DFT results

compound	symmetry	case	theory	remark	result
dissociation of adsorbed CH3CH2OH to adsorbed CH2CH2OH and H on Mo(110) with 2.3 preadsorbed acetylacetonate ligands per nm²	-	1.75 nm² cell, acac: acetylacetonate	r²SCAN+rVV10//rev-vdW-DF2	the same calculation in rev-vdW-DF2 missed its lab check on clean surfaces' barriers; the layer has a lower arrangement that the search missed; the clean surface's cell may differ in width	difference in gas-referenced transition-state energy between the covered and clean surfaces (covered − clean) 0.19 eV
Cl-covered Si(110)	-	neutral Te atom on Si's site, 1.25 nm² cell	RPBE//r²SCAN+rVV10	r2SCAN+rVV10 missed its lab check; includes the strain of a crowded layer	segregation energy from the sixth atomic layer to the top atomic layer, negative if favourable -1.33 eV; E(layer 2) − E(layer 6) -0.44 eV; total-energy difference E_3rd layer − E_6th layer -0.07 eV; energy of the atom in the fourth layer relative to the sixth layer -0.07 eV; segregation energy from layer 6 to the outermost layer, with the receiving site's Cl lost to the gas phase as ½ Cl2 (negative values favour segregation) -0.68 eV
Si0.75Ge0.25(001) channel strained to Si with HfO2/SiO2 as gate dielectric	-	O atom (bonded to 2 Si at 1.61 to 1.63 Å with an angle of 159°; 2.3 Å from the defect's centre; 0.1 Å into the Si0.75Ge0.25 from the Si0.75Ge0.25/SiO2 interface at the channel's lower face) at a Si dangling bond (backed by two Ge and one O) with added S (charge 0; spin moment 1 μB; 0.8 Å into the amorphous SiO2 from the Si0.75Ge0.25/SiO2 interface at the channel's lower face) in a stack	r²SCAN ΔSCF on HSE06 geometries	atoms' shifts narrowly missed their lab check; one small model of the interface; the alloy is an ordered stand-in; the mean of any spin-split line	O 1s binding energy shift with respect to the same atom without the defect -0.61 eV
monoclinic ZrO2	-	(Cl_O–H_i) defect complex, charge -1, at a 3-fold site of O, C1 symmetry, local vibrational mode: the 3rd highest of 3	PBEsol at r²SCAN's lattice	-	harmonic vibrational frequency (72-site supercell, single k-point) 854 1/cm
trivalent Si center back-bonded to two N atoms and one O atom near the Si(001)/Si4O5N2 interface	-	1.9 Å into the amorphous Si4O5N2 from interface 1, total charge 0, reaction: Si-H + H2S → Si-SH + H2	HISS	one path at one site in one model; an end point may not be fully relaxed; not checked against measurements	activation barrier in the forward direction 2.52 eV
pre-reactive complex for the silylation reaction ReCl5 + SiH4 → Re(SiH3)Cl4 + HCl in the gas phase	-	on the triplet surface	PW6B95-D3(BJ)//ωB97X-D3(BJ) (ωB97X-V for some structures)	not checked against measurements; strong spin-orbit coupling is left out	relative enthalpy at 298 K (vs. separated reactants) -4.1 kJ mol⁻¹
sapphire (Al2O3)	-	(C_Al–Mg_Al) defect complex, charge +1, spin 1/2, about C1 symmetry, nucleus: Al with 6 O at 1.86 to 1.96 Å, 1.91 Å from the atom with the most spin	HSE06 hybrid DFT	the isotropic part lacks core polarization	smallest-magnitude principal value of the ²⁷Al hyperfine tensor -14.0 MHz; ²⁷Al principal hyperfine constant Aii (middle in magnitude) -17.2 MHz; largest-magnitude principal value of the ²⁷Al hyperfine tensor -17.4 MHz
MoC	P-6m2	Ca migration by the vacancy mechanism, on Mo's site, paired with a vacancy of Mo	optB86b-vdW on r²SCAN geometries	the same calculation in r2SCAN missed its lab check	activation energy of diffusion at a fixed vacancy concentration 2.39 eV
amorphous In-Zn oxide (In:Zn = 5:1)	-	O atom (bonded to 3 In; 2.99 Å from the defect) at interstitial H (charge -1; as H on metal; nearest metals In at 1.8 Å, In at 2.3 Å, In at 2.4 Å, In at 3.6 Å and In at 3.7 Å)	r2SCAN meta-GGA	not checked against measurements; a learned potential made the glass; usually not the lowest form at this charge; includes a lasting rearrangement of the glass; without the cell's charged background, about 0.2 eV higher per unit of positive charge; with the core hole its sign may differ	initial-state contribution to the O 1s binding energy shift from the average over O atoms in the defect-free film 0.03 eV; O 1s binding energy shift without final-state effects, relative to the same atom in the absence of the defect 0.14 eV
WC	P-6m2	freestanding 3.06-nm-thick (11-20)-oriented thin film, 21-monolayer film, J ∥ [1-100], 300 K	PBEsol on rescaled r²SCAN geometries	not checked against measurements; functionals differ widely on its moments	Sharvin conductance per unit width 10.8 G₀/nm; Sharvin conductance per unit area 0.274 ×10¹⁵ S/m²; area-normalized ballistic conductance relative to bulk 0.903; (σ/τ)/(σ/τ)_bulk at equal constant τ 0.716
HCHO* → CH2* + O* on Rh(111) precovered with 9.9 CO/nm²	-	periodic surface cell of 1.01 square nanometres	harmonic transition-state theory on r²SCAN+rVV10//rev-vdW-DF2	the same calculation in rev-vdW-DF2 missed its lab check on clean surfaces' barriers; the slab's lower magnetic state isn't used	log10 k_fwd (s⁻¹) at 200 °C -3.3; log10 k_fwd (s⁻¹) at 300 °C -0.6; log10 k_fwd (s⁻¹) at 400 °C 1.3; log10 of the backward rate constant in site⁻¹ s⁻¹ at 300 °C and unit coverages 1.6; log10(sr) at 300 °C, with sr the reactive sticking coefficient without blocking by the layer -8.7
clean β-Si3N4(0001) surface	-	F atom (in C2F2; bonded to C; F-C 1.34 Å) of reacted hexafluorobutadiene (split into C2F3 (on N and Si), C2F2 (on N and Si) and F (on Si)), surface coverage 0.67 nm⁻²	HSE06 ΔSCF on r²SCAN+rVV10 geometries	not checked against measurements; the surface is metastable, as it has a lower form; other products may be lower	EB(F 1s) minus EB of F bonded to C in gaseous C4F6 (F–C 1.31 Å) -2.42 eV
surface reaction Al(CH3)2Cl2_ads → Al(CH3)Cl2_ads + CH3_ads at the Al/Ru-terminated (110) surface of RuAl	-	-	optB88-vdW//rev-vdW-DF2	this method puts whole depositions too far uphill; a bond is so stretched that an adsorbate may be little more than its pieces	reaction energy relative to isolated adsorbed species, without coadsorbate interactions -0.51 eV
monoclinic HfO2	P21/c	Zr on Hf's site next to interstitial O, charge -1, spin 1/2, about C1 symmetry, nucleus: O with 1 O at 2.03 Å and 3 Hf at 2.08 to 2.20 Å, 2.03 Å from the atom with the most spin	HSE06 hybrid DFT	this charge is never the stable one	¹⁷O HFC principal value Aii (lowest in magnitude) 11.1 MHz; principal component of A(¹⁷O) with the second-largest magnitude 11.7 MHz; ¹⁷O principal hyperfine coupling constant (largest in magnitude) -183 MHz; core contribution to the ¹⁷O Fermi contact term 56.3 MHz
F on N's site with added H near the interface of Al2O3 on GaN(0001)	-	4.7 Å into the GaN from interface 1, the Ga face, (0001), of GaN against Al2O3	HISS	one site in one model; its depth differs with its charge; the same calculation in HSE06 missed its lab check	energy of the +3/+1 transition level relative to the valence-band edge of GaN 1.78 eV
the gas-phase dissociation MgCl(NEtMe) → MgCl + NEtMe	-	-	PBE0-D3(BJ)//ωB97X-D3(BJ)	not checked against measurements	bond strength (BDE, 0 K) 2.72 eV
an extra Mn atom in amorphous HfO2	-	charge +2, mean over cells	r2SCAN meta-GGA	not checked against measurements; a learned potential made the glass	barrier to diffuse 10 Å from its lowest-energy site 3.02 eV
gas-phase ligand-exchange TS for SiH2I2 + SiCl(CH3)3 → SiH2ClI + SiI(CH3)3	-	S = 0 pathway	ωB97X-D3(BJ)	-	length of the breaking Si–I bond 2.90 Å; MBO of the breaking Si–I bond 0.49; length of the breaking Si–Cl bond 2.44 Å; MBO of the breaking Si–Cl bond 0.50; r_Si–Cl (forming bond) 2.15 Å; MBO of the forming Si–Cl bond 0.86
amorphous InGaZnO4 of low density (4.75 g/cm³)	-	O atom (neighbours Ga at 1.83 Å (which has 4 O), Zn at 2.03 Å (4 O), In at 2.17 Å (5 O)), defect-free, quenched sample 7, 1 eV broadening, energy scale calibrated to ZnO's measured peak	r²SCAN with half a core hole	such values missed their lab check; a learned potential made the glass	X-ray absorption onset E_onset at the O K edge (0.25 Mb criterion) 531.68 eV; centroid energy of the O K-edge absorption spectrum between 528 and 548 eV 538.70 eV; X-ray energy at which the O K-edge absorption has its only peak 535.5 eV
bare β-Ga2O3(010)	-	Cl atom (in AlCl2; bonded to Al, and to Ga of the surface) of reacted AlCl3 (split into AlCl2 (on Ga and O) and Cl (on Ga)), coverage 0.73 per nm²	r²SCAN ΔSCF on r²SCAN+rVV10 geometries	its lab check passed, but had no case like this; the surface is metastable, as it has a lower form; other products may be lower	Cl 2p3/2 core-level binding energy (CLBE, from the surface's pre-adsorption vacuum level, aligned to one measured peak) 205.97 eV
SF6 on Si0.5Ge0.5(100) where every dimer has OH on its Si atom and H on its Ge atom, these alternating sides along the row	-	coverage 0.82 per nm², reacted: split into SF4 (unbound) and 2 × F (on Si), 2 S-F bonds opened	rev-vdW-DF2//r²SCAN+rVV10	not checked against measurements; one random arrangement of the alloy; other products may be lower	reactive adsorption energy from the gas (negative if exothermic) -3.55 eV
3C-SiC	-	(Al_Si–Al_Si) defect complex, ground-state configuration in each charge state	r2SCAN meta-GGA	the pair may not be bound; not checked against measurements	lowest of the three principal elastic dipole components, charge -2, Fermi level pinned to the VBM (positive = lattice dilation) 10.3 eV; elastic dipole tensor, middle principal component, q = -2, EF at VBM, positive if the defect expands the lattice 11.1 eV; largest principal elastic dipole component, q = -2, Fermi level referenced to and set at the VBM (positive sign for lattice dilation) 11.4 eV
MoSi2(110) surface step MoOI2(a) → MoI2(a) + O(a) (tetragonal phase, Mo/Si-terminated)	-	-	optB88-vdW//rev-vdW-DF2	the same calculation in rev-vdW-DF2 missed its lab check	energy barrier for the surface reaction from the adsorbed initial state 1.05 eV
Mg and Si co-doped wurtzite AlN (16.7% and 16.7% of cation sites, respectively)	-	film orientation (0001), biaxial strain -1%, one Al32Mg8Si8N48 SQS, switching path: uniform, via layered hexagonal	DFT (PBEsol)	the same calculation in r2SCAN+rVV10 missed its lab check; real films switch at far lower fields	forward intrinsic coercive field (maximum-slope estimate from the switching path) 39.6 MV/cm; intrinsic coercive field from the maximum slope of the switching path, backward 39.9 MV/cm
initially clean TiO2-terminated tetragonal SrTiO3(001) slab with 2.5 HBr per square nanometre adsorbed	-	in-plane supercell area: 1.21 nm2	r²SCAN+rVV10	a rebuilt layer, which a real surface needn't reach	mean Bader charge of added H bonded to 1 O 0.61 e; ⟨d(H–O)⟩ for added H bonded to 1 O 0.979 Å
fluorine-terminated m-ZrO2(-111) with a F surface density of 18.0 nm⁻²	-	reaction Zr(dmae)2* + F* + Hdmae(g) → Zr(dmae)3* + HF(g) (dmae = 2-dimethylaminoethoxide) at a top Zr atom (originally bonded to 6 F; already out on the surface, 6.4 Å from its lattice site), 1.33 nm² cell of a rebuilt version of the surface	rev-vdW-DF2//r²SCAN+rVV10	not checked against measurements; crowded by its periodic images; includes a rearrangement of the surface; the surface has many rebuilt forms, and lower ones may exist; the surface is metastable, as it has a lower form	ΔE_rxn for the ligand-uptake step 0.17 eV
cubic In2O3	-	point defect F_i, charge -1, C3 symmetry, local vibrational mode: the highest of 2, mostly of atoms other than the defect's F, 2-fold degenerate	PBEsol at r²SCAN's lattice	its lab check passed, but had no case like this; may lie within the host's longitudinal optical band	harmonic vibrational frequency (80-site supercell, single k-point) 649 1/cm
fluorine-passivated Si(111) surface with one F per outermost Si atom	-	Cl atom (bonded to Si of the surface) of reacted BCl3 (split into BCl2F (with F from the slab, with no bond to the surface) and Cl (on Si)), surface coverage 0.87 nm⁻²	HSE06 ΔSCF on r²SCAN+rVV10 geometries	not checked against measurements; an idealized termination; other products may be lower	Cl 2p3/2 binding energy shift relative to Cl bonded to B in gas-phase BCl3 -1.55 eV
inward migration of P at Al-terminated γ-TiAl(110)	-	indices of the four-atom cell, 1.5 P atoms/nm², from its most stable site up to 2.15 Å deep to that 2.15 to 5 Å deep	BEEF-vdW on rescaled rev-vdW-DF2 geometries	not checked against measurements; a whole plane shifted sideways, so it may depend on the slab's size; not the effective barrier, as the route passes a lower minimum that would trap the atom	saddle-point energy relative to the initial site, ZPE not included 2.19 eV
gaseous Co(CO)2(NO)(SMe2)	-	name: dicarbonyl(dimethyl sulfide)(nitrosyl)cobalt	ωB97X-D3(BJ)	-	Hirshfeld charge of the cobalt atom -0.03 e; Hirshfeld partial charge on each coordinated CO -0.01 e; net Hirshfeld charge of the nitrosyl ligand -0.20 e; Hirshfeld fragment charge of the dimethyl sulphide ligand 0.25 e
(3OH + H2O)/GaN(0001) with one adsorbate on each top-layer Ga	-	In atom (in C2H6In; bonded to 2 C, and to 2 O of the surface) of the adsorbed product of the step O-H* + InMe3 → O-InMe2* + CH4, surface coverage 0.95 nm⁻²	PBEsol ΔSCF on r²SCAN+rVV10 geometries	not checked against measurements; the slab has an unscreened polarization field; the surface is metastable, as it has a lower form; the product may have lower forms	In 3d5/2 core-level shift vs. In bonded to 3 C in gas-phase TMIn -1.01 eV
Al(CH3CH(CH2)CH3)(MeCp) adsorbed on Al-terminated D023-ZrAl3(110)	-	-	r²SCAN+rVV10//rev-vdW-DF2	the same calculation in rev-vdW-DF2 missed its lab check; some starts fell apart, so it may be short-lived	E_f [reference phases: Al(s), CH4(g), H2(g)] 8.62 eV